{"formula": "Hg2AgTl2Br8", "sg": "C2/m", "xc": "r²SCAN+rVV10", "nearest-neighbour Hg–Br distance [angstrom]": 2.47, "nearest-neighbour Ag–Br distance [angstrom]": 2.59, "nearest-neighbour Tl–Br distance [angstrom]": 3.31}
{"formula": "SrMnRuAs2", "sg": "I-4m2", "xc": "DFT-r2SCAN", "nearest-neighbour Mn–As distance [angstrom]": 2.47, "nearest-neighbour Ru–As distance [angstrom]": 2.47, "nearest-neighbour Sr–As distance [angstrom]": 3.30}